Calculated properties

hexagonal VW2CN2 (P-6m2), molybdenum atom occupying a tungsten lattice site (Mo_W), 1-in-8 replacement | r²SCAN+SOC | substitution energy: -0.21 eV